Computed values

When tetragonal SnCuO2 [P4mm] is calculated with DFT-LDA, the D(E) averaged from about 0.2 eV below to about 0.2 eV above EF is 0.454 states/eV per atom and the mean Fermi velocity ⟨vF⟩ is 3.226 10⁵ m/s.

When CoPt3Ni2 [C2/m] (+1.5% biaxial strain in the (001) plane, other dimensions held) is calculated with GGA-PBEsol, the D(E) averaged from about 0.2 eV below to about 0.2 eV above EF is 1.279 states/eV per atom, the spin polarization ratio near the Fermi energy is -65.53 %, the largest atomic spin magnetic moment is 1.955 μB, the strain energy Es is 9.866 meV/atom and the average of the two in-plane principal stresses (tension taken as positive) is 7.839 GPa.